Formula, Symmetry, Theory, Remark, E_form [eV/atom]
trigonal Sc₆Sn₂S, #164, HSE06, doubtful: it includes the strain energy of another functional's geometry, -0.8
tetragonal Sr₅Mn₅O₁₃, #83, r²SCAN, not the ground state, -2.6
HfNbSiGe, P21/m, PET-OMat-S (machine-learned potential), -, -0.6
tetragonal ScIrCoB₂, #119, r²SCAN, -, -0.7
tetragonal MoRu₂RhAl₂, #99, PET-OMat-S (machine-learned potential), -, -0.5
rhombohedral CdZn₃O₄, #166, GGA-PBEsol, -, -1.3
tetragonal Cd₃SnSe₄, #121, GGA-PBEsol, -, -0.4
Na2Cu2CrTe4, C2/m, GGA-PBEsol, -, -0.4
orthorhombic Cu₃In₂Ge, #38, GGA-PBEsol, -, 0.1
tetragonal Sr₄CuAuAs₂, #123, GGA-PBEsol, -, -0.8
Sc4TeS2, Cmcm, LDA, doubtful: it includes the strain energy of another functional's geometry, -1.7
cubic Si₃Sb₄, #215, GGA-PBEsol, -, 0.2
orthorhombic Ru₃RhAl₄, #65, SCAN, doubtful: it includes the strain energy of another functional's geometry, -1.0
hexagonal Lu₃InN₂, #194, r²SCAN, -, -1.5
trigonal SrPdPO₆, #149, TM, -, -1.7
Sc5AsSe4, Immm, MACE-MPA-0 (machine-learned potential), -, -1.6